At the r2SCAN+rVV10 level, the etch step Cl(g) → Cl (on its neighbour Si), with the surface's Si-Si parted (the first reaction of Cl• near the Si-Si back bond of (*Si)2(*SiH)SiCl) on Si(100)(2×1)-H, one H atop each dimer atom (simulation cell with a 1.18 nm² cross-section parallel to the surface) (remark: the path was followed in a higher electronic state) shows a length of the new Si-Cl bond in the product of 2.15 Å.